DFT results

Calculations on the initial uptake of tricarbonyl(trimethylenemethane)ruthenium after the inhibitor hexanethiol (100 Pa; a layer with a one-molecule gap in each cell wherever it stays) on adsorbate-free TiN(100) versus a-Si<sub>3</sub>N<sub>4</sub> with coverages of 4.3 NH<sub>2</sub> nm⁻² and 4.3 NH nm⁻² (under 10 Pa of precursor) with transition-state theory on r²SCAN+rVV10 (no better than guessing on published processes) (remark: this method missed its lab check on sticking probabilities; first steps on ideal surfaces, not a film's selectivity; one patch of a glass that a learned potential made; the limits are for a further step that takes 1 s or no time; the slab has a lower form; this approach missed its lab check on selectivity; uptake on Si3N4 is rough; uptake on TiN(100) is rough) yield a lower limit of log10 of the uptake rate on TiN(100) over that on Si<sub>3</sub>N<sub>4</sub> at 150 °C of -25.5, a lower limit of log10 of the uptake rate on TiN(100) over that on Si<sub>3</sub>N<sub>4</sub> at 250 °C of -21.0, a lower limit of log10 of the uptake rate on TiN(100) over that on Si<sub>3</sub>N<sub>4</sub> at 350 °C of -17.9, an upper bound on log10(r_TiN(100)/r_Si<sub>3</sub>N<sub>4</sub>) at 150 °C of -13.3, an upper bound on log10(r_TiN(100)/r_Si<sub>3</sub>N<sub>4</sub>) at 250 °C of -9.3 and an upper bound on log10(r_TiN(100)/r_Si<sub>3</sub>N<sub>4</sub>) at 350 °C of -8.2.